Q: What does r²SCAN give for heavily doped Ge (Fd-3m) with C substituting for 1.56% of the host atoms (6.8×10²⁰ cm⁻³) (periodic dopants in charge state q = 0, undoped lattice parameters from r2SCAN, w/o SOC, CB edge taken as Ec(L)) (remark: not checked against measurements; the doped cell is a semimetal)?
A: The energy separation of the Γ valley from the lowest conduction band minimum in the undoped crystal is -0.061 eV, the energy above the CBM of the electron valley 0.81 of the way from the zone center to X, without doping is 0.346 eV and the change in E_valley − Ec on doping for the conduction valley at k = 0.81 ΓX is 0.033 eV.

Task: estimate the RPBE ΔSCF on r2SCAN+rVV10 geometries result for a C atom (in C8H12Pt; bonded to 3 H and Pt) of reacted Pt(MeCp)Me3 (split into C8H12Pt (on Al and Ru), CH3 (on Al and Ru) and H (on Ru)) on clean RuAl(110) surface (at a coverage of 1.00/nm²) (remark: its lab check passed, but had no case like this; other products may be lower).
Answer: C 1s binding energy (referenced to the Fermi level, calibrated to one measured line) 283.37 eV

Q: What does r2SCAN with half a core hole give for an O atom (neighbours Zn at 1.83 Å (which has 4 O), Zn at 1.91 Å (4 O), Zn at 1.92 Å (4 O)) in amorphous oxide with a metal composition of In:Ga:Zn = 1:1:2 (no defects, quench #1, broadening = 1 eV, energy calibrated to expt. ZnO peak) (remark: not checked against measurements; a learned potential made the glass)?
A: The O K-edge absorption cross section at the 1st of 5 peaks is 0.76 Mb, the oxygen K-edge photoabsorption cross section at peak 2 of 5 is 1.01 Mb, the O K-edge XAS peak height (absolute cross section, 3rd of 5 peaks) is 0.94 Mb, the absolute height of the 4th of 5 oxygen K-edge XAS peaks is 0.87 Mb and the absolute height of the 5th of 5 oxygen K-edge XAS peaks is 0.52 Mb.

Task: estimate the r²SCAN result for LaCuPb [P63/mmc] (at the r2SCAN equilibrium geometry).
Answer: resistivity–mean free path product for transport along a, constant-λ approximation 53.6 ×10⁻¹⁶ Ω m², product of bulk resistivity and electron mean free path for current along c, with constant mean free path 109 ×10⁻¹⁶ Ω m² and ρ0λ from the directionally averaged conductivity in the constant-mean-free-path approximation 64.6 ×10⁻¹⁶ Ω m²

Q: What does PBE0-D3(BJ)//ωB97X-D3(BJ) give for the gas-phase dissociative ionization e⁻ + TiF(NMe2) → TiF + NMe2⁺ + 2 e⁻ (remark: not checked against measurements; a ground state's spin is unsure; the ion is taken intact, though it has a lower isomer)?
A: The Eth (thermochemical, 0 K) is 12.11 eV.

Task: estimate the r2SCAN+rVV10 result for a 5-layer stack of MoS2 in AbA BcB AbA BcB AbA stacking (sites lettered from the bottom, anions in capitals).
Answer: interlayer distance between the facing atomic planes of layers 1 and 2 from the bottom 3.104 Å, interlayer distance between the facing atomic planes of layers 2 and 3 from the bottom 3.096 Å, interlayer distance between the facing atomic planes of layers 3 and 4 from the bottom 3.096 Å and interlayer distance between the facing atomic planes of layers 4 and 5 from the bottom 3.104 Å

Q: What does ωB97X-D3(BJ) give for gaseous SiFI3 (name: fluorotriiodosilane)?
A: The Hirshfeld charge q(Si) is 0.27 e, the Hirshfeld charge q(F) is -0.18 e and the Hirshfeld charge q(I) per atom is -0.03 e.

Q: What does a collision-limit estimate on r2SCAN-D4//PBE0-D3(BJ) give for the gas-phase reaction ReCp(C2H4)(CO)2 → ReCp(C2H4)(CO) + CO (remark: not checked against measurements)?
A: The log10 of an upper bound on the high-pressure rate constant in s⁻¹ at 200 °C is -11.6, the log10 of an upper bound on the high-pressure rate constant in s⁻¹ at 300 °C is -6.4 and the log10 of an upper bound on the high-pressure rate constant in s⁻¹ at 400 °C is -2.8.

Task: estimate the LAK with a full core hole on r2SCAN geometries result for an O atom (neighbours Ga at 1.83 Å (which has 4 O), Ga at 1.86 Å (3 O), Zn at 1.97 Å (4 O); 3.02 Å from the defect) at an O vacancy (charge 0; the missing O was bonded to 1 In, 1 Ga and 1 Zn; nearest metals Zn at 1.3 Å, Ga at 2.0 Å, In at 2.4 Å, Ga at 3.2 Å and Ga at 3.5 Å) in a-InGaZnO4 (cooling rate 270 K/ps) (1 eV broadening, energies calibrated against the measured ZnO peak) (remark: not checked against measurements; a learned potential made the glass).
Answer: O K-edge absorption cross section at the 1st of 2 peaks 0.95 Mb and oxygen K-edge photoabsorption cross section at peak 2 of 2 1.07 Mb

Q: What does ωB97M-V//ωB97X-D3(BJ) give for gaseous GeEt3Cl (name: chlorotriethylgermane) (remark: not checked against measurements)?
A: The VIE is 9.69 eV and the adiabatic IE is 8.84 eV.

Task: estimate the RPBE//r2SCAN+rVV10 result for the etch step (*O)3Si(CH3) + H2O(g) → (*O)2Si(CH3)(OH) + *OH (H2O breaking the Si-O back bond) on α-cristobalite SiO2(101) with 4.9 Si-CH3 per nm² (1.63 nm² cell) (remark: not checked against measurements).
Answer: adsorption energy E_ads before reaction (negative = exothermic) 0.11 eV, ΔE_rxn from isolated reactants to product 1.77 eV and product energy relative to the separated reactants at the best site found 0.47 eV

Q: What does GGA-PBEsol give for the exchange of a host Al atom with a neighboring Al vacancy in Al8Mo3 [C2/m] (jump of 2.68 Å on the aluminum sublattice, from 4i (shortest contact 2.68 Å, to Al) to 4i (shortest contact 2.68 Å, to Al), displacement (-0.05, -0.5, 0.18) in units of the cell vectors, β = 101°) (remark: not checked against measurements)?
A: The migration energy Em is 0.26 eV and the migration energy of the reverse jump, Em,rev is 0.77 eV.